{"compound": "La3SbTe2", "space_group": "Immm", "method": "r2SCAN+rVV10", "minimum lanthanum–antimony bond distance d_min [Å]": 3.20, "minimum lanthanum–tellurium bond distance d_min [Å]": 3.24}
{"compound": "ScHfC", "space_group": "Pmmn", "method": "DFT (r2SCAN)", "minimum hafnium–carbon bond distance d_min [Å]": 2.26, "minimum scandium–carbon bond distance d_min [Å]": 2.28}
{"compound": "CrNbS5", "space_group": "P2_1/m", "method": "r2SCAN+rVV10", "shortest S–S bond length [Å]": 2.06, "minimum chromium–sulfur bond distance d_min [Å]": 2.31, "minimum niobium–sulfur bond distance d_min [Å]": 2.50}
{"compound": "La2Pd9Ga", "space_group": "Cmmm", "method": "DFT (r2SCAN)", "minimum palladium–gallium bond distance d_min [Å]": 2.63, "shortest Pd–Pd bond length [Å]": 2.63, "minimum lanthanum–palladium bond distance d_min [Å]": 3.05}
{"compound": "Ca10Sn6F", "space_group": "I-42m", "method": "DFT (r2SCAN)", "minimum calcium–fluorine bond distance d_min [Å]": 2.38, "shortest Sn–Sn bond length [Å]": 2.90, "minimum calcium–tin bond distance d_min [Å]": 3.18}
{"compound": "RbTi2SbO6", "space_group": "C2/c", "method": "DFT (r2SCAN)", "minimum titanium–oxygen bond distance d_min [Å]": 1.75, "minimum antimony–oxygen bond distance d_min [Å]": 1.98, "minimum rubidium–oxygen bond distance d_min [Å]": 2.74}
{"compound": "Pd14Te", "space_group": "P-1", "method": "DFT (r2SCAN)", "minimum palladium–tellurium bond distance d_min [Å]": 2.61, "shortest Pd–Pd bond length [Å]": 2.74}
{"compound": "YCuSe2", "space_group": "P3m1", "method": "DFT (r2SCAN)", "minimum copper–selenium bond distance d_min [Å]": 2.42, "minimum yttrium–selenium bond distance d_min [Å]": 2.80}
{"compound": "BaZnGa2Sn", "space_group": "Imm2", "method": "DFT (r2SCAN)", "minimum zinc–gallium bond distance d_min [Å]": 2.55, "minimum zinc–tin bond distance d_min [Å]": 2.74, "minimum barium–gallium bond distance d_min [Å]": 3.51}
{"compound": "RbTlCdF4", "space_group": "I4mm", "method": "DFT (r2SCAN)", "minimum cadmium–fluorine bond distance d_min [Å]": 2.20, "minimum thallium–fluorine bond distance d_min [Å]": 2.60, "minimum rubidium–fluorine bond distance d_min [Å]": 2.69}
{"compound": "C8H12N2O8Zn", "space_group": "P2_1/c", "method": "r2SCAN+rVV10", "minimum hydrogen–oxygen bond distance d_min [Å]": 0.98, "minimum hydrogen–carbon bond distance d_min [Å]": 1.08, "minimum carbon–oxygen bond distance d_min [Å]": 1.25, "minimum nitrogen–carbon bond distance d_min [Å]": 1.34, "minimum zinc–oxygen bond distance d_min [Å]": 2.10}
{"compound": "In4CrBr7", "space_group": "C2/m", "method": "r2SCAN+U+rVV10", "minimum chromium–bromine bond distance d_min [Å]": 2.54, "minimum indium–bromine bond distance d_min [Å]": 2.85}
{"compound": "CsRbGd2O4", "space_group": "P-6m2", "method": "DFT (r2SCAN)", "minimum gadolinium–oxygen bond distance d_min [Å]": 2.36, "minimum rubidium–oxygen bond distance d_min [Å]": 2.94, "minimum cesium–oxygen bond distance d_min [Å]": 3.07}
{"compound": "Pb5Bi2Se2S6", "space_group": "P-3m1", "method": "r2SCAN+rVV10", "minimum bismuth–selenium bond distance d_min [Å]": 2.85, "minimum lead–sulfur bond distance d_min [Å]": 2.96}
{"compound": "GdScGe2O7", "space_group": "C2", "method": "DFT (r2SCAN)", "minimum germanium–oxygen bond distance d_min [Å]": 1.74, "minimum scandium–oxygen bond distance d_min [Å]": 2.08, "minimum gadolinium–oxygen bond distance d_min [Å]": 2.25}
{"compound": "PdPtSi", "space_group": "P-62m", "method": "DFT (r2SCAN)", "minimum platinum–silicon bond distance d_min [Å]": 2.37, "minimum palladium–silicon bond distance d_min [Å]": 2.52}
{"compound": "phosphorus triiodide (PI3)", "space_group": "P-31m", "method": "r2SCAN+rVV10", "minimum phosphorus–iodine bond distance d_min [Å]": 2.78}
{"compound": "Bi6NbO12", "space_group": "R-3", "method": "DFT (r2SCAN)", "minimum niobium–oxygen bond distance d_min [Å]": 2.00, "minimum bismuth–oxygen bond distance d_min [Å]": 2.18}
{"compound": "Ca2TaVO6", "space_group": "P-1", "method": "r2SCAN+U", "minimum tantalum–oxygen bond distance d_min [Å]": 1.97, "minimum vanadium–oxygen bond distance d_min [Å]": 1.98, "minimum calcium–oxygen bond distance d_min [Å]": 2.33}
{"compound": "Sr2CaLaTe4", "space_group": "P2/m", "method": "r2SCAN+rVV10", "minimum calcium–tellurium bond distance d_min [Å]": 3.20, "minimum lanthanum–tellurium bond distance d_min [Å]": 3.24, "minimum strontium–tellurium bond distance d_min [Å]": 3.28}
{"compound": "TlV5Se8", "space_group": "Cm", "method": "DFT (r2SCAN)", "minimum vanadium–selenium bond distance d_min [Å]": 2.40, "minimum thallium–selenium bond distance d_min [Å]": 3.31}
{"compound": "KSr2LaSe4", "space_group": "P2/m", "method": "r2SCAN+rVV10", "minimum lanthanum–selenium bond distance d_min [Å]": 3.01, "minimum strontium–selenium bond distance d_min [Å]": 3.06, "minimum potassium–selenium bond distance d_min [Å]": 3.15}
{"compound": "C13H13CuKN2O3S", "space_group": "P-1", "method": "r2SCAN+rVV10", "minimum potassium–oxygen bond distance d_min [Å]": 2.58}
{"compound": "Ti2Ta3Rh", "space_group": "C2/m", "method": "DFT (r2SCAN)", "minimum titanium–rhodium bond distance d_min [Å]": 2.68, "minimum tantalum–rhodium bond distance d_min [Å]": 2.76, "shortest Ta–Ta bond length [Å]": 2.77}